First-principles data

Al<sub>3</sub>Co<sub>2</sub>Ir [Cmmm] / PET-OMat-S (machine-learned potential) / compression modulus: 189 GPa
CuSTeY [Cm] / DFT (r2SCAN) / compression modulus: 64 GPa
Al<sub>5</sub>Ni<sub>4</sub>Pt [P4/mmm] / DFT (PBEsol) / compression modulus: 179 GPa
Au<sub>3</sub>NbSSe<sub>2</sub>Te [Cm] / DFT (PBEsol) / compression modulus: 37 GPa
CsO<sub>2</sub>Sb [C2/c] / DFT (r2SCAN) / compression modulus: 25 GPa
Ca<sub>2</sub>LaO<sub>6</sub>Ta [R-3] / DFT (PBEsol) / compression modulus: 133 GPa
GeO<sub>8</sub>Si<sub>3</sub> [Cmmm] / PET-OMAD-S (machine-learned potential) / compression modulus: 269 GPa
Al<sub>4</sub>Co<sub>3</sub>Cu [P4/mmm] / SevenNet-0 (machine-learned potential) / compression modulus: 152 GPa
CuMgSi [P4/nmm] / DFT (r2SCAN) / compression modulus: 91 GPa
AgNiRu<sub>2</sub> [P4mm] / DFT (PBEsol) / compression modulus: 213 GPa
La<sub>2</sub>Rh [P-3m1] / PET-OMat-S (machine-learned potential) / compression modulus: 21 GPa
CN<sub>3</sub>TiV<sub>3</sub> [Pm-3m] / SevenNet-l3i5 (machine-learned potential) / compression modulus: 286 GPa
F<sub>6</sub>HgNi [R-3] / DFT (PBEsol) / compression modulus: 30 GPa
IrRu<sub>2</sub>Sc<sub>3</sub> [P4/mmm] / DFT (PBEsol) / compression modulus: 166 GPa
CaGeRh<sub>3</sub>Si [P-6m2] / DFT (PBEsol) / compression modulus: 161 GPa
CdHgZn6Te8 [P3m1] / PET-MAD-S 1.6 (machine-learned potential) / compression modulus: 44 GPa